DFT results

Within DD-RSH-CAM, F on O's site in anatase TiO2 (space group I41/amd) (remark: a further charge may be stable; this method missed its lab check) is found to have a most positive stable charge state of 1 e and a lower end of the stable charge-state range of 0.00 e.
Within DD-RSH-CAM, the point defect N_O in ferroelectric orthorhombic ZrO₂ (Wyckoff 4a site, coordinated by 3 Zr and 1 O, mean neighbour distance 2.23 Å) (remark: a further charge may be stable; the carriers may be the host's own; a charge may not be stable; this method missed its lab check) is found to have a most positive stable charge state of 5 e.
Within DD-RSH-CAM, the point defect F_O in cubic Dy₂O₃ (remark: a lower state may be missing; a further charge may be stable; this method missed its lab check) is found to have a most positive stable charge state of 1 e and a lower end of the stable charge-state range of -1 e.
The point defect Cᵢ in α-As₂Se₃ was studied in hybrid DFT (HSE06) (remark: a lower state may be missing; a further charge may be stable; this method missed its lab check), where its most positive stable charge state equals 2 e and its lower end of the stable charge-state range equals -2 e.
The point defect Bᵢ in cristobalite-like GeSe₂ (space group I-42d) was studied in r²SCAN+rVV10 with HSE06 band edges (remark: a lower state may be missing; the guest may have taken a host atom's site), where its most positive stable charge state equals 2 e.
Within hybrid DFT (HSE06), the point defect Coᵢ in zinc-blende GeSi (remark: a lower state may be missing; a further charge may be stable; this method missed its lab check) is found to have a most positive stable charge state of 1 e and a lower end of the stable charge-state range of 0.00 e.
Within hybrid DFT (HSE06), the point defect Taᵢ in α-Si₃N₄ (remark: a lower state may be missing; a further charge may be stable; this method missed its lab check) is found to have a most positive stable charge state of 3 e.
Within r²SCAN+rVV10 with HSE06 band edges, interstitial Zn in alpha-As2Te3 (space group C2/m) (remark: a lower state may be missing; this method missed its lab check) is found to have a most positive stable charge state of 2 e and a lower end of the stable charge-state range of 0.00 e.
The point defect Ru_Al in zinc-blende AlP was studied in r²SCAN with HSE06 band edges, where its most positive stable charge state equals 1 e and its lower end of the stable charge-state range equals -1 e.
Within hybrid DFT (HSE06), the point defect B_Zr in HfZrO₄ (space group Cmmm) (remark: not checked against measurements) is found to have a most positive stable charge state of 3 e and a lower end of the stable charge-state range of -1 e.
The point defect La_Ta in ferroelectric LiTaO₃ (space group R3c) was studied in r²SCAN with HSE06 band edges (remark: a further charge may be stable), where its most positive stable charge state equals 4 e and its lower end of the stable charge-state range equals -2 e.
Within hybrid DFT (HSE06), the point defect Mgᵢ in zinc-blende ZnSe (space group F-43m) (remark: a further charge may be stable; a lower state may be missing; this method missed its lab check) is found to have a most positive stable charge state of 2 e and a lower end of the stable charge-state range of 0.00 e.
Within DD-RSH-CAM, the point defect Asᵢ in zinc-blende BP (remark: a lower state may be missing; this method missed its lab check) is found to have a most positive stable charge state of 1 e and a lower end of the stable charge-state range of -1 e.
Within hybrid DFT (HSE06), the point defect Ni_In in cubic In₂O₃ (at the 8a Wyckoff position with 6 O nearest neighbours, average distance 2.18 Å) (remark: this method missed its lab check) is found to have a most positive stable charge state of 1 e and a lower end of the stable charge-state range of -1 e.
The point defect As_O in rutile SnO₂ (space group P4₂/mnm) was studied in DD-RSH-CAM (remark: a further charge may be stable; this method missed its lab check), where its most positive stable charge state equals 5 e and its lower end of the stable charge-state range equals -1 e.
Interstitial Co in zinc-blende CdS (space group F-43m) was studied in hybrid DFT (HSE06) (remark: a lower state may be missing; a further charge may be stable; this method missed its lab check), where its most positive stable charge state equals 2 e and its lower end of the stable charge-state range equals 0.00 e.
Within r²SCAN+rVV10 with HSE06 band edges, the point defect Be_In in zinc-blende InAs (remark: this method missed its lab check) is found to have a most positive stable charge state of 0.00 e and a lower end of the stable charge-state range of -1 e.
Sr on Al's site in zinc-blende AlAs (space group F-43m) was studied in DD-RSH-CAM (remark: this method missed its lab check), where its most positive stable charge state equals 1 e and its lower end of the stable charge-state range equals -1 e.
Within r²SCAN with HSE06 band edges, the point defect Al_Ti in Pb₂ZrTiO₆ (space group R3m) (remark: a further charge may be stable; this method missed its lab check) is found to have a most positive stable charge state of 0.00 e and a lower end of the stable charge-state range of -1 e.
Within r²SCAN+rVV10 with HSE06 band edges, the point defect Pᵢ in zinc-blende ZnTe (remark: a lower state may be missing) is found to have a most positive stable charge state of 1 e and a lower end of the stable charge-state range of -1 e.
Within DD-RSH-CAM, the point defect Hf_C in cubic diamond (C) is found to have a most positive stable charge state of 1 e and a lower end of the stable charge-state range of -1 e.
Within r²SCAN+rVV10 with HSE06 band edges, the point defect C_Sb in orthorhombic Sb₂Se₃ (Wyckoff 4c, CN = 5 (Se), d_avg = 2.84 Å) (remark: this method missed its lab check) is found to have a most positive stable charge state of 1 e and a lower end of the stable charge-state range of -1 e.
an adatom of O on free-standing monolayer BiOCl was studied in dielectric-dependent range-separated hybrid r²SCAN (remark: a further charge may be stable), where its maximum stable charge state equals 2 e and its lowest accessible stable charge state q equals -2 e.
The point defect Sc_Ta in B-Ta₂O₅ (space group C2/c) was studied in DD-RSH-CAM (remark: a further charge may be stable), where its most positive stable charge state equals 0.00 e and its lower end of the stable charge-state range equals -2 e.
Sn on Al's site in In3AlAs4 (space group P-43m) (an ordered alloy) was studied in hybrid DFT (HSE06) (remark: this method missed its lab check), where its most positive stable charge state equals 1 e and its lower end of the stable charge-state range equals 0.00 e.
As on Si's site in GeSi3 (space group P-4m2) (an ordered alloy, on the 2g site with 2 Si + 2 Ge neighbours at a mean 2.38 Å) was studied in DD-RSH-CAM (remark: a further charge may be stable; this method missed its lab check), where its most positive stable charge state equals 1 e and its lower end of the stable charge-state range equals 0.00 e.
Within r²SCAN with HSE06 band edges, the point defect Mgᵢ in cubic SrTiO₃ (remark: a lower state may be missing; a further charge may be stable) is found to have a most positive stable charge state of 2 e and a lower end of the stable charge-state range of 0.00 e.
The point defect La_Ge in diamond-cubic Ge was studied in hybrid DFT (HSE06) (remark: a further charge may be stable; this method missed its lab check), where its most positive stable charge state equals 1 e and its lower end of the stable charge-state range equals -1 e.
Within DD-RSH-CAM, the point defect B_Ca in alpha-CaF₂ (remark: a further charge may be stable; this method missed its lab check) is found to have a most positive stable charge state of 1 e.
C on Se's site in Ge4Se3S (space group P-1) (an ordered alloy, on the 2i site with 3 Ge neighbours at a mean 2.57 Å) was studied in DD-RSH-CAM (remark: a further charge may be stable), where its most positive stable charge state equals 0.00 e and its lower end of the stable charge-state range equals -2 e.
The point defect N_Sb in zinc-blende AlSb was studied in r²SCAN+rVV10 with HSE06 band edges, where its most positive stable charge state equals 0.00 e.
The point defect Ce_Y in C-type Y₂O₃ (at the 8a Wyckoff position with 6 O nearest neighbours, average distance 2.28 Å) was studied in r²SCAN with HSE06 band edges (remark: not checked against measurements), where its most positive stable charge state equals 1 e.